DFT results

## amorphous InGaZnO4, O atom (bonded to 1 In, 1 Ga and 1 Zn; 3.70 Å from the defect) at an O vacancy holding one H (charge +1; as H on metal; the missing O was bonded to 2 In and 1 Zn; nearest metals In at 2.1 Å, In at 2.1 Å, Zn at 2.3 Å, Ga at 2.9 Å and Zn at 3.1 Å)
HSE06 on r2SCAN geometries results
remark: such values missed their lab check; a learned potential made the glass; the structure isn't a minimum in HSE06
¹⁷O quadrupolar coupling constant C_Q: 4.44 MHz